When a MgO(100)/RuAl(100) junction is calculated with r2SCAN+rVV10 (remark: this method missed its lab check), the film ε_∞,zz (z along the surface normal) is 3.02.
We ran r2SCAN+rVV10 on P4/nmm LaOF(001) on Fm-3m ZrN(100) (remark: this method missed its lab check) and found that its film ε_∞,zz (z along the surface normal) is 3.15.